Computed values

## rhombohedral BaNi2Zn [R-3m, rhombohedral]
r²SCAN results
field gradient Vzz (Ba): -14.5 ×10²¹ V/m²
field gradient's asymmetry (Ba): 0.00
quadrupole coupling size (Ba): 82.8 MHz
highest NQR line (Ba): 41.4 MHz
field gradient Vzz (Ni): 4.20 ×10²¹ V/m²
field gradient's asymmetry (Ni): 0.00

## monoclinic KZn(BH4)Cl2 [P2_1/m, monoclinic]
r²SCAN results
field gradient Vzz (K): -1.25 ×10²¹ V/m²
field gradient's asymmetry (K): 0.52
quadrupole coupling size (K): 1.82 MHz
highest NQR line (K): 0.948 MHz
field gradient Vzz (Zn): 9.81 ×10²¹ V/m²
field gradient's asymmetry (Zn): 0.36

## AgV2F11 [I4/mcm]
r²SCAN results
field gradient Vzz (Ag): 2.63 ×10²¹ V/m²
field gradient's asymmetry (Ag): 0.00
field gradient Vzz (V): 4.85 ×10²¹ V/m²
field gradient's asymmetry (V): 0.05
quadrupole coupling size (V): 6.10 MHz
highest NQR line (V): 1.31 MHz

## tetragonal MgZrTi2C [P4/mmm, tetragonal]
r²SCAN results
field gradient Vzz (C): 0.12 ×10²¹ V/m²
field gradient's asymmetry (C): 0.45